Simulation summary

BaLa4Si3O13 (P63) by hybrid DFT (HSE06) => theoretical band gap 6.46 eV